DFT results

Compound; Symmetry; Case; Theory; Remark; Energy relative to the P1 ordering with 75% unlike pairs [meV atom⁻¹]
Cs₄Se₂TeS₃; Cc, No. 9; P1 ordering, 62% unlike pairs; DFT (LDA); doubtful: it includes the strain energy of another functional's geometry; -4.235